clean (0001) surface of ruthenium, reaction Ru(PhEt)(Et-chd) → Ru(PhEt)* + Et-chd* (Ru(PhEt)(Et-chd) = (1-ethyl-1,4-cyclohexadiene)(ethylbenzene)ruthenium) at a full inhibitor layer of acetylacetone (enol) (bound by Hacac → C5H7O2* + ½ H2; 2.5 per nm²), less one molecule per cell,, 1.57 nm² cell, gas at 10 Pa
functional: transition-state theory on r2SCAN+rVV10
remark: not checked against measurements; a spectator ligand has slipped on or left its metal; from a constrained structure, not a true saddle; the inhibitors move aside, over an unknown barrier; with estimated vibrations
log10(r<sub>net</sub> / s⁻¹) per site at 150 °C, competing reactions neglected: -18.0
log10(r<sub>net</sub> / s⁻¹) per site at 250 °C, competing reactions neglected: -14.6
log10(r<sub>net</sub> / s⁻¹) per site at 350 °C, competing reactions neglected: -12.3

Ag in place of one Cu atom 1.2 Å below the Cu(110) surface
functional: RPBE on rescaled rev-vdW-DF2 geometries
remark: the same calculation in rev-vdW-DF2 missed its lab check on pure metals
substitution energy of Ag for Cu relative to bulk Ag and bulk Cu: 0.25 eV
impurity segregation energy, E(this site) − E(same site type 3.7 Å deep): -0.16 eV

gas-phase reaction HfCl4 + H2S → HfCl3(SH) + HCl
functional: CCSD(T)//PBE0-D3(BJ)
remark: not checked against measurements; the barrier from the reactants' complex may be much higher
apparent enthalpy barrier of the single step at 298 K, relative to infinitely separated reactants: 70.2 kJ/mol

the reaction WOCl4* + H* → WOCl3* + HCl* on W(110)
functional: optB88-vdW//rev-vdW-DF2
remark: the same calculation in rev-vdW-DF2 missed its lab check; the barrier may be far too high, as the path may not begin at the reactant's lowest pose; only an estimate, as no saddle converged
reaction barrier referenced to the separately adsorbed reactants: 2.05 eV

polar orthorhombic (Pca21) HfO2 with Ca on 3.12% of the cation sites and compensating vacancies on 1.56% of the O sites, (001) film at +2% biaxial strain, one quasi-random Hf31CaO63 cell
functional: DFT-LDA
remark: not checked against measurements
lattice constant a: 5.289 Å
unit-cell parameter b: 5.080 Å
c-axis length: 4.952 Å

polar Pca2₁ Hf<sub>0.5</sub>Zr<sub>0.5</sub>O<sub>2</sub> with cation-site fractions of 12.5% Gd and 12.5% Nb, stress-free, one quasi-random Hf12Zr12Gd4Nb4O64 cell, uniform polarization reversal through the tetragonal structure
functional: r2SCAN+rVV10
remark: this method missed its lab check; real films switch at far lower fields
forward-switching intrinsic E<sub>c</sub>, from the steepest gradient of the energy–polarization path: 7.2 MV/cm
theoretical intrinsic coercivity from the steepest slope of the polarization-reversal path, backward: 9.1 MV/cm

low-k organosilicate glass (SiCOH) with a 1:1 CH3:Si ratio (Si<sub>22</sub>C<sub>22</sub>O<sub>33</sub>H<sub>66</sub> supercell), one CO2 molecule
functional: r2SCAN+rVV10
remark: not checked against measurements; the glass is a bond-switching model
binding energy at the deepest site in the host (free gas as zero, negative if bound, median across 5 cells): -0.40 eV
zero-point-corrected solution energy at the lowest-energy site (gas-phase reference, negative when bound, median over 5 cells): -0.37 eV

amorphous In-Ga-Zn-O (In:Ga:Zn = 1:1:2), Zn atom (neighbours O at 1.92, 1.94, 2.11, 2.14 and 2.26 Å; nearest metal Zn at 2.77 Å; 3.85 Å from the defect) at interstitial H (charge 0; as H on metal; nearest metals Zn at 1.7 Å, Zn at 1.7 Å, Ga at 2.7 Å, Zn at 3.1 Å and In at 3.2 Å)
functional: LAK on r2SCAN geometries
remark: a learned potential made the glass; the structure isn't a minimum in HSE06; this form is never the stable one in HSE06
s-orbital spin population in the atom's PAW sphere: -0.002 electrons
atomic p spin population (PAW sphere): 0.000 electrons
n<sub>d</sub>↑ − n<sub>d</sub>↓ in the atom's PAW sphere: 0.010 electrons